First-principles data

1. rhombohedral Ta₂SiTe₂ (R3m), wavelength: 633, thickness: 10: PBEsol b* (yellowness/blueness) -1, chroma in the L*a*b* color space 9, solar absorptance αs (flat surface) 55 %, visible light transmittance of a film 10 nm thick 38 %, width of the spectral range with hyperbolic behavior 0.06 eV, ΔR between polarizations at 633 nm 19 points
2. hexagonal Nb₃CAs₂ (P6₃/mmc), wavelength: 633, thickness: 10: r2SCAN+rVV10 b* (yellowness/blueness) 1, chroma in the L*a*b* color space 1, solar absorptance αs (flat surface) 46 %, visible light transmittance of a film 10 nm thick 24 %, width of the spectral range with hyperbolic behavior 0.00 eV, ΔR between polarizations at 633 nm 18 points
3. Hg2Cd (I4/mmm), wavelength: 413, thickness: 10: r2SCAN b* (yellowness/blueness) 9, chroma in the L*a*b* color space 9, solar absorptance αs (flat surface) 21 %, visible light transmittance of a film 10 nm thick 29 %, width of the spectral range with hyperbolic behavior 0.00 eV, ΔR between polarizations at 413 nm 34 points
4. trigonal Rh₃Hf₂Li (P3̄m1), wavelength: 633, thickness: 10: PBEsol b* (yellowness/blueness) 5, chroma in the L*a*b* color space 6, solar absorptance αs (flat surface) 44 %, visible light transmittance of a film 10 nm thick 32 %, width of the spectral range with hyperbolic behavior 0.00 eV, ΔR between polarizations at 633 nm 6 points
5. tetragonal Cu₂CsS₂ (I4/mmm), wavelength: 1400, thickness: 10: r2SCAN b* (yellowness/blueness) 30, chroma in the L*a*b* color space 33, solar absorptance αs (flat surface) 73 %, visible light transmittance of a 10 nm thick film 71 %, width of the spectral range with hyperbolic behavior 0.41 eV
6. orthorhombic Pb₂Ni₃Lu₃ (Cmcm), wavelength: 633, thickness: 10: r2SCAN+rVV10 b* (yellowness/blueness) 5, chroma in the L*a*b* color space 5, solar absorptance αs (flat surface) 38 %, visible light transmittance of a film 10 nm thick 29 %, width of the spectral range with hyperbolic behavior 0.00 eV, ΔR between polarizations at 633 nm 20 points
7. BaCu2Zn (R-3m), wavelength: 555, thickness: 10: PBEsol b* (yellowness/blueness) 5, chroma in the L*a*b* color space 6, solar absorptance αs (flat surface) 36 %, visible light transmittance of a film 10 nm thick 40 %, width of the spectral range with hyperbolic behavior 0.00 eV, ΔR between polarizations at 555 nm 23 points
8. cubic AgPtSc₂ (Fm3̄m), wavelength: 633, thickness: 10: PBEsol b* (yellowness/blueness) 12, chroma in the L*a*b* color space 16, solar absorptance αs (flat surface) 42 %, visible light transmittance of a film 10 nm thick 57 %, width of the spectral range with hyperbolic behavior 0.00 eV, ΔR between polarizations at 633 nm 0 points
9. LiTiNi2 (Fm-3m), wavelength: 350, thickness: 10: PBEsol b* (yellowness/blueness) -3, chroma in the L*a*b* color space 4, solar absorptance αs (flat surface) 40 %, visible light transmittance of a film 10 nm thick 19 %, width of the spectral range with hyperbolic behavior 0.00 eV, ΔR between polarizations at 350 nm 0 points
10. trigonal Mg₂₁Ba₄Te₅ (P321), wavelength: 633, thickness: 10: r2SCAN+rVV10 b* (yellowness/blueness) 11, chroma in the L*a*b* color space 11, solar absorptance αs (flat surface) 27 %, visible light transmittance of a film 10 nm thick 45 %, width of the spectral range with hyperbolic behavior 0.16 eV, ΔR between polarizations at 633 nm 7 points
11. rhombohedral TiScN₂ (R3̄m), wavelength: 555, thickness: 200: PBEsol b* (yellowness/blueness) 2, chroma in the L*a*b* color space 7, solar absorptance αs (flat surface) 47 %, visible light transmittance of a film 200 nm thick 1 %, width of the spectral range with hyperbolic behavior 0.00 eV, ΔR between polarizations at 555 nm 2 points
12. L12 Pt₃Ge (Pm3̄m), wavelength: 800, thickness: 10: PBEsol b* (yellowness/blueness) 1, chroma in the L*a*b* color space 8, solar absorptance αs (flat surface) 44 %, visible light transmittance of a film 10 nm thick 6 %, width of the spectral range with hyperbolic behavior 0.00 eV, ΔR between polarizations at 800 nm 0 points
13. Y2RhHg (Fm-3m), wavelength: 633, thickness: 10: PBEsol b* (yellowness/blueness) -1, chroma in the L*a*b* color space 3, solar absorptance αs (flat surface) 42 %, visible light transmittance of a film 10 nm thick 37 %, width of the spectral range with hyperbolic behavior 0.00 eV, ΔR between polarizations at 633 nm 0 points
14. cubic ordered Na₀.₅Li₀.₅In (F4̄3m), wavelength: 633, thickness: 10: PBE b* (yellowness/blueness) -3, chroma in the L*a*b* color space 3, solar absorptance αs (flat surface) 32 %, visible light transmittance of a 10 nm thick film 12 %, width of the spectral range with hyperbolic behavior 0.00 eV
15. tetragonal Bi₃Sr (I4/mmm), wavelength: 555, thickness: 10: r2SCAN b* (yellowness/blueness) -1, chroma in the L*a*b* color space 1, solar absorptance αs (flat surface) 27 %, visible light transmittance of a film 10 nm thick 22 %, width of the spectral range with hyperbolic behavior 0.00 eV, ΔR between polarizations at 555 nm 11 points
16. Y4NbTe5 (I4/m), wavelength: 633, thickness: 10: r2SCAN b* (yellowness/blueness) 24, chroma in the L*a*b* color space 27, solar absorptance αs (flat surface) 50 %, visible light transmittance of a film 10 nm thick 65 %, width of the spectral range with hyperbolic behavior 0.00 eV, ΔR between polarizations at 633 nm 4 points
17. SrPtN (P4/mmm), wavelength: 633, thickness: 10: PBE b* (yellowness/blueness) 2, chroma in the L*a*b* color space 4, solar absorptance αs (flat surface) 53 %, visible light transmittance of a 10 nm thick film 70 %, width of the spectral range with hyperbolic behavior 2.22 eV
18. hexagonal IrMgLi (P6₃/mmc), wavelength: 633, thickness: 10: PBEsol b* (yellowness/blueness) 8, chroma in the L*a*b* color space 10, solar absorptance αs (flat surface) 36 %, visible light transmittance of a film 10 nm thick 21 %, width of the spectral range with hyperbolic behavior 0.00 eV, ΔR between polarizations at 633 nm 8 points
19. cubic SnZnPt (F4̄3m), wavelength: 633, thickness: 10: PBEsol b* (yellowness/blueness) 32, chroma in the L*a*b* color space 33, solar absorptance αs (flat surface) 25 %, visible light transmittance of a film 10 nm thick 56 %, width of the spectral range with hyperbolic behavior 0.00 eV, ΔR between polarizations at 633 nm 0 points
20. HfWB2 (Amm2), wavelength: 633, thickness: 10: PBEsol b* (yellowness/blueness) 9, chroma in the L*a*b* color space 9, solar absorptance αs (flat surface) 43 %, visible light transmittance of a film 10 nm thick 22 %, width of the spectral range with hyperbolic behavior 0.00 eV, ΔR between polarizations at 633 nm 10 points
21. rhombohedral Mo₆NaSe₈ (R3̄), wavelength: 555, thickness: 200: PBEsol b* (yellowness/blueness) -2, chroma in the L*a*b* color space 7, solar absorptance αs (flat surface) 60 %, visible light transmittance of a film 200 nm thick 0.0 %, width of the spectral range with hyperbolic behavior 0.00 eV, ΔR between polarizations at 555 nm 3 points
22. Mg8Mo5Pd7 (P4/mmm), wavelength: 633, thickness: 10: PBEsol b* (yellowness/blueness) 8, chroma in the L*a*b* color space 8, solar absorptance αs (flat surface) 32 %, visible light transmittance of a film 10 nm thick 27 %, width of the spectral range with hyperbolic behavior 0.00 eV, ΔR between polarizations at 633 nm 11 points
23. LiAuSb (F-43m), wavelength: 633, thickness: 10: PBE b* (yellowness/blueness) 17, chroma in the L*a*b* color space 35, solar absorptance αs (flat surface) 40 %, visible light transmittance of a 10 nm thick film 71 %, width of the spectral range with hyperbolic behavior 0.00 eV
24. rhombohedral In₇Nb₂C (R3̄m), wavelength: 633, thickness: 10: PBEsol b* (yellowness/blueness) 0.00, chroma in the L*a*b* color space 0.00, solar absorptance αs (flat surface) 19 %, visible light transmittance of a film 10 nm thick 12 %, width of the spectral range with hyperbolic behavior 0.00 eV, ΔR between polarizations at 633 nm 8 points
25. cubic CaTe₃ (Im3̄m), wavelength: 633, thickness: 10: PBEsol b* (yellowness/blueness) 45, chroma in the L*a*b* color space 45, solar absorptance αs (flat surface) 19 %, visible light transmittance of a film 10 nm thick 80 %, width of the spectral range with hyperbolic behavior 0.00 eV, ΔR between polarizations at 633 nm 0 points
26. cubic In₂PtPd (Fm3̄m), wavelength: 800, thickness: 10: PBEsol b* (yellowness/blueness) -1, chroma in the L*a*b* color space 1, solar absorptance αs (flat surface) 32 %, visible light transmittance of a film 10 nm thick 40 %, width of the spectral range with hyperbolic behavior 0.00 eV, ΔR between polarizations at 800 nm 0 points
27. rhombohedral Ta₂MgTlO₆ (R3), wavelength: 633, thickness: 200: r2SCAN b* (yellowness/blueness) -14, chroma in the L*a*b* color space 14, solar absorptance αs (flat surface) 78 %, visible light transmittance of a film 200 nm thick 40 %, width of the spectral range with hyperbolic behavior 0.00 eV, ΔR between polarizations at 633 nm 3 points
28. rhombohedral PdMo₂Nb₇ (R3̄m), wavelength: 633, thickness: 10: r2SCAN b* (yellowness/blueness) 4, chroma in the L*a*b* color space 5, solar absorptance αs (flat surface) 29 %, visible light transmittance of a film 10 nm thick 18 %, width of the spectral range with hyperbolic behavior 0.00 eV, ΔR between polarizations at 633 nm 0 points
29. tetragonal RhLi₄H₄ (I4/m), wavelength: 633, thickness: 10: PBEsol b* (yellowness/blueness) 11, chroma in the L*a*b* color space 11, solar absorptance αs (flat surface) 52 %, visible light transmittance of a film 10 nm thick 85 %, width of the spectral range with hyperbolic behavior 0.53 eV, ΔR between polarizations at 633 nm 60 points
30. orthorhombic Al₂NiCa (Cmcm), wavelength: 633, thickness: 10: PBEsol b* (yellowness/blueness) -4, chroma in the L*a*b* color space 4, solar absorptance αs (flat surface) 39 %, visible light transmittance of a film 10 nm thick 28 %, width of the spectral range with hyperbolic behavior 0.00 eV, ΔR between polarizations at 633 nm 9 points
31. SrZnSb2 (P4/nmm), wavelength: 555, thickness: 10: PBEsol b* (yellowness/blueness) -13, chroma in the L*a*b* color space 13, solar absorptance αs (flat surface) 49 %, visible light transmittance of a film 10 nm thick 30 %, width of the spectral range with hyperbolic behavior 1.06 eV, ΔR between polarizations at 555 nm 5 points
32. tetragonal Mo₄NbTi (P4/mmm), wavelength: 633, thickness: 10: PBEsol b* (yellowness/blueness) 1, chroma in the L*a*b* color space 2, solar absorptance αs (flat surface) 33 %, visible light transmittance of a film 10 nm thick 13 %, width of the spectral range with hyperbolic behavior 0.00 eV, ΔR between polarizations at 633 nm 2 points